- Co2 Cr3 N1 Si1 (Fd3̄m, #227): r²SCAN bulk modulus B 200 GPa
- SnSi4 (Cmcm): r²SCAN bulk modulus B 79 GPa
- Ni1 Th1 Zn12 (Fm3̄c, #226): LDA bulk modulus B 124 GPa
- Co3 Ga3 O8 (R3̄m, #166): r²SCAN bulk modulus B 202 GPa
- Ge1 Mg3 Pd4 Sb3 Y1 (P4̄3m, #215): r2SCAN+rVV10 bulk modulus B 94 GPa
- Sr4BeSi3B2O14 (P1): r²SCAN bulk modulus B 124 GPa
- Li2H (Pbcn): r2SCAN+rVV10 bulk modulus B 18 GPa
- B4 Mg1 Nb1 (P6/mmm, #191): r²SCAN bulk modulus B 204 GPa
- Al1 Cu2 Sr1 (P6₃/mmc, #194): PBEsol bulk modulus B 58 GPa
- Cs4 Se4 V1 (I4₁/acd, #142): r²SCAN bulk modulus B 17 GPa
- C3 Hf3 Mg4 N13 Zr9 (R3m, #160): r²SCAN bulk modulus B 240 GPa
- Cu2 Ge1 Se1 Te2 (Imm2, #44): r2SCAN+rVV10 bulk modulus B 62 GPa
- Ag6 Al4 Ge2 O12 Sr1 (Cm, #8): r²SCAN bulk modulus B 113 GPa
- As4 Li1 Mg1 Y3 (R3m, #160): r2SCAN+rVV10 bulk modulus B 73 GPa
- Cu2 O11 Ta4 (C222₁, #20): r2SCAN+U bulk modulus B 182 GPa
- As1 Cd1 Sb1 Zn1 (Pca2₁, #29): r²SCAN bulk modulus B 55 GPa